First-principles data

trigonal InAlN2 (P3m1), cadmium at the indium position, ε_biaxial = +1.5%, strain plane (0001) in the ordered-cell basis, doping level 1/9 | r2SCAN+rVV10 | net μ_spin per cell 1 μ_B | maximum local spin moment 0.159 μ_B
orthorhombic Rb2MnS2 (Ibam), neutral sulfur monovacancy, simulation box of 30 atoms | DFT-PBE (remark: not the ground state) | net μ_spin per cell 30 μ_B | maximum local spin moment 4.072 μ_B
Al4P3As (R3m), Ge substituting for P (site 2 of 3), 1 in 12 | DFT-PBE (remark: doubtful: the moment doesn't fit the electron count, so bands are partly filled on this k-mesh) | net μ_spin per cell 0.556 μ_B | maximum local spin moment 0.123 μ_B
tetragonal InGaN2 (P-4m2), neutral indium monovacancy, simulation box of 32 atoms | DFT-PBE | net μ_spin per cell 3.001 μ_B | maximum local spin moment 0.430 μ_B
alpha-NaS (P-62m), bromine at the sulfur position (site 2 of 2), 5.56% Br doping | HSE03 (remark: doubtful) | net μ_spin per cell 1 μ_B
GeBiSbTe4, neutral Bi-on-Te antisite (next to 3 Bi) in a sheet, 28-atom cell | DFT-PBEsol (remark: doubtful) | net μ_spin per cell 0.175 μ_B | maximum local spin moment 0.013 μ_B
rhombohedral GaP (R-3m), neutral gallium antisite on the phosphorus site, +0.75% biaxial strain in the (0001) plane, 28-atom supercell | PW91 | net μ_spin per cell 0.002 μ_B | maximum local spin moment 0.000 μ_B
rhombohedral Sc2GaAlO6 (R3), silicon at the gallium position, on 1 of 4 sublattice sites | DFT-PBEsol | net μ_spin per cell 0.930 μ_B | maximum local spin moment 0.069 μ_B
orthorhombic Sc2GaN3 (Immm), silicon at the nitrogen position (site 1 of 2), 6.67% Si doping | vdW-DF2 (remark: doubtful: the moment doesn't fit the electron count, so bands are partly filled on this k-mesh) | net μ_spin per cell 0.728 μ_B | maximum local spin moment 0.257 μ_B
MoSeTe (P-6m2), Sb substituting for Te, 1 in 8 | r2SCAN+rVV10 (remark: doubtful: the moment doesn't fit the electron count, so bands are partly filled on this k-mesh) | net μ_spin per cell 0.750 μ_B | maximum local spin moment 0.102 μ_B
monoclinic CuGaW2O8 (P2), nitrogen at the oxygen position (site 3 of 4), 3.12% N doping | DFT-r2SCAN | net μ_spin per cell 1 μ_B | maximum local spin moment 0.313 μ_B
trigonal Zr3S2Se4 (P-3m1), neutral zirconium monovacancy (next to 6 Se), simulation box of 36 atoms | r2SCAN+D3(BJ) (remark: doubtful: the moment doesn't fit the electron count, so bands are partly filled on this k-mesh) | net μ_spin per cell 0.714 μ_B | maximum local spin moment 0.105 μ_B
trigonal In3GaTe4 (P3m1), cadmium at the indium position (site 2 of 3), 16.7% Cd doping | DFT (LDA) (remark: doubtful) | net μ_spin per cell 0.001 μ_B | maximum local spin moment 0.000 μ_B
chalcopyrite CdSnP2 (I-42d), bismuth at the tin position, on 1 of 8 sublattice sites | DFT-PBEsol (remark: doubtful) | net μ_spin per cell 0.090 μ_B | maximum local spin moment 0.007 μ_B
rhombohedral Ge3Si3N8 (R-3m), neutral silicon monovacancy, simulation box of 28 atoms | DFT (LDA) (remark: doubtful) | net μ_spin per cell 0.005 μ_B | maximum local spin moment 0.001 μ_B
wurtzite AlP, neutral aluminum antisite on the phosphorus site, simulation box of 36 atoms | AM05 (remark: doubtful) | net μ_spin per cell 0.498 μ_B | maximum local spin moment 0.160 μ_B
BN, C substituting for N in a sheet, 1 in 16 | DFT-PBEsol | net μ_spin per cell 1 μ_B | maximum local spin moment 0.213 μ_B
CaCl2-type CaBr2, selenium at the bromine position, on 1 of 16 sublattice sites | DFT (LDA) | net μ_spin per cell 1 μ_B | maximum local spin moment 0.567 μ_B
Ga8Se5S3, neutral gallium monovacancy (site 1 of 8) in a sheet, simulation box of 32 atoms | DFT-PBEsol (remark: doubtful) | net μ_spin per cell 0.333 μ_B | maximum local spin moment 0.054 μ_B
trigonal InSb (P3m1), oxygen at the antimony position, on 1 of 18 sublattice sites | PBE0 | net μ_spin per cell 1 μ_B | maximum local spin moment 0.038 μ_B
triclinic Si9Ge3N16 (P1), neutral nitrogen monovacancy (site 6 of 16), simulation box of 28 atoms | DFT (LDA) (remark: doubtful) | net μ_spin per cell 0.490 μ_B | maximum local spin moment 0.071 μ_B
monoclinic HfSn2SiO8 (C2/m), aluminum at the tin position, on 1 of 6 sublattice sites | DFT-PBE (remark: doubtful) | net μ_spin per cell 0.225 μ_B | maximum local spin moment 0.039 μ_B
trigonal In4Se3S (P3m1), arsenic at the selenium position (site 1 of 3), on 1 of 12 sublattice sites | DFT (LDA) (remark: doubtful) | net μ_spin per cell 0.000 μ_B | maximum local spin moment 0.000 μ_B
tetragonal K2TaNbO6 (P4/mmm), chlorine at the oxygen position (next to 2 Ta), on 1 of 18 sublattice sites | DFT-PBEsol (remark: doubtful) | net μ_spin per cell 0.115 μ_B | maximum local spin moment 0.031 μ_B